Simulation summary

1. AlB2-type ZrB2 in P6/mmm, Ga substituting for Zr, 1 in 8: LDA density of states within about 0.4 eV of the Fermi level 0.104 states/eV per atom
2. PdPt$_2$Ni$_5$ in Cmmm: PBEsol density of states within about 0.4 eV of the Fermi level 1.541 states/eV per atom, spin polarisation near the Fermi level -45.42 %, largest spin moment on one atom 0.697 μB, energy of mixing from Pt3Ni5 and Pd3Ni5 in the Cmmm structure -8.657 meV/atom
3. Mg$_5$In$_2$Ga in C2/m, V$_{\mathrm{Mg}}$ (q = 0) (next to 4 Ga and 8 Mg), supercell of 32 atoms: PBEsol density of states within about 0.4 eV of the Fermi level 0.384 states/eV per atom
4. ScCu$_9$Ga$_2$ in R$\bar{3}$m, Al$_{\mathrm{Ga}}$, 1/8 substitution: PBEsol density of states within about 0.4 eV of the Fermi level 0.476 states/eV per atom
5. infinite-layer LaNiO$_2$: PBEsol density of states within about 0.4 eV of the Fermi level 0.322 states/eV per atom, spin polarisation near the Fermi level -5.48 %, largest spin moment on one atom 0.105 μB
6. Co$_2$Al$_5$ in P6$_3$/mmc, Pb$_{\mathrm{Co}}$ (12-fold site), 1/8 substitution: r2SCAN density of states within about 0.4 eV of the Fermi level 0.362 states/eV per atom
7. BaZn2GaP in I4mm, neutral Ga-on-Zn antisite, 25-atom cell: OFR2 density of states within about 0.4 eV of the Fermi level 0.203 states/eV per atom
8. MnCo$_2$Ni$_{12}$ in C2/m: vdW-DF2 density of states within about 0.4 eV of the Fermi level 1.545 states/eV per atom, spin polarisation near the Fermi level -50.88 %, largest spin moment on one atom 3.059 μB, energy of mixing from CoNi4 and MnNi4 in the R-3m structure -10.85 meV/atom
9. Ca$_2$PdCu$_4$Ge$_3$ in P$\bar{4}$m2: vdW-DF2 density of states within about 0.4 eV of the Fermi level 0.403 states/eV per atom
10. inverse perovskite Sc$_3$InN, Sr$_{\mathrm{In}}$, 1/8 substitution: r2SCAN density of states within about 0.4 eV of the Fermi level 0.662 states/eV per atom
11. Ti3CoS6 in R-3, neutral Ti vacancy (site 1 of 2), 30-atom cell: HSE06 (remark: doubtful: the cells may be in different spin or electronic states, so their differences needn't come from the stated change) density of states within about 0.4 eV of the Fermi level 0.263 states/eV per atom
12. NbAu$_4$ in I4/m: WC (remark: doubtful: the average over energy may be far from the value at the Fermi level itself, and can even change the other way) density of states within about 0.4 eV of the Fermi level 0.771 states/eV per atom
13. Pd$_7$Ag$_6$ in R$\bar{3}$m, V$_{\mathrm{Ag}}$ (q = 0) (16-fold site), supercell of 52 atoms: r2SCAN density of states within about 0.4 eV of the Fermi level 0.574 states/eV per atom
14. In$_6$N$_3$PAs$_2$ in P3m1, Mg$_{\mathrm{In}}$ (site 1 of 6), 1/18 substitution: r2SCAN+D4 density of states within about 0.4 eV of the Fermi level 0.140 states/eV per atom
15. HfZrTiTe$_4$Se$_2$ in Cm: r2SCAN+D3(BJ) density of states within about 0.4 eV of the Fermi level 0.272 states/eV per atom, energy of mixing from HfZrTiTe6 and HfZrTiSe6 in the Cm structure -0.467 meV/atom
16. La$_3$Zn$_8$In$_3$ in C2/m, Cd$_{\mathrm{In}}$ (8-fold site), 1/6 substitution: rev-vdW-DF2 density of states within about 0.4 eV of the Fermi level 0.522 states/eV per atom
17. SiSn in Pmna: r2SCAN+SOC density of states within about 0.4 eV of the Fermi level 0.101 states/eV per atom
18. BaPd2Ge in P63/mmc: AM05 density of states within about 0.4 eV of the Fermi level 0.567 states/eV per atom
19. Hf3Co2Ga4 in P3, neutral Ga vacancy (9-fold site), 27-atom cell: r2SCAN+SOC density of states within about 0.4 eV of the Fermi level 0.510 states/eV per atom
20. Ta4MoSSe9 in Cm: r2SCAN+D3(BJ) density of states within about 0.4 eV of the Fermi level 0.519 states/eV per atom
21. TiTaRuCo in Pmmm, Fe$_{\mathrm{Co}}$, 1/8 substitution: HSE06 density of states within about 0.4 eV of the Fermi level 0.318 states/eV per atom, spin polarisation near the Fermi level 45.65 %, net spin moment of the cell 13.78 μB, largest spin moment on one atom 2.441 μB
22. Ag$_4$Zn$_5$ in I4/mmm, In$_{\mathrm{Zn}}$ (next to 4 Ag and 8 Zn), 1/15 substitution: HSE12s density of states within about 0.4 eV of the Fermi level 0.212 states/eV per atom
23. La6Bi2AsTe3 in P-1: PBEsol density of states within about 0.4 eV of the Fermi level 0.464 states/eV per atom
24. D03 Fe$_3$Ga, Pt$_{\mathrm{Fe}}$ (next to 4 Fe and 4 Ga), 1/24 substitution: r2SCAN-L (remark: doubtful: the average over energy may be far from the value at the Fermi level itself, and can even change the other way) density of states within about 0.4 eV of the Fermi level 0.813 states/eV per atom
25. Pd$_5$AgSn$_3$ in P6$_3$/mcm: HSE06 density of states within about 0.4 eV of the Fermi level 0.270 states/eV per atom
26. Sc$_3$Te$_4$ in Pbam, I$_{\mathrm{Te}}$ (4-fold site), 1/16 substitution: OFR2 density of states within about 0.4 eV of the Fermi level 0.477 states/eV per atom
27. D022 Pd$_3$In, Ti$_{\mathrm{Pd}}$ (site 2 of 2), 1/24 substitution: LDA density of states within about 0.4 eV of the Fermi level 0.495 states/eV per atom
28. SrCaPt8B2 in P6/mmm, C substituting for B, 25% C: LDA density of states within about 0.4 eV of the Fermi level 0.494 states/eV per atom
29. MgHf$_4$Se$_8$ in R$\bar{3}$m, W$_{\mathrm{Hf}}$ (site 1 of 2), 1/8 substitution: WC density of states within about 0.4 eV of the Fermi level 0.364 states/eV per atom
30. TiIr$_2$In in I4/mmm, N$_{\mathrm{i}}$ (q = 0), supercell of 32 atoms: PBEsol density of states within about 0.4 eV of the Fermi level 0.359 states/eV per atom
31. MnFe$_3$Co$_2$Ni$_4$ in Pmm2: r2SCAN density of states within about 0.4 eV of the Fermi level 0.749 states/eV per atom, spin polarisation near the Fermi level -61.19 %, largest spin moment on one atom 3.474 μB
32. CuAg3Bi2O8 in P-1: HSE06 density of states within about 0.4 eV of the Fermi level 0.356 states/eV per atom